compound & system & theory & nearest-neighbor F-Al distance (shortest) [Å] & additional expansion perpendicular to the boundary plane vs. the clean boundary [Å] \\
\hline
F at the Σ3 (112)[1-10] symmetric tilt grain boundary in fcc Al & substituting for Al, 2.56 solute atoms per nm² & DFT (r2SCAN) & 1.85 & -0.09 \\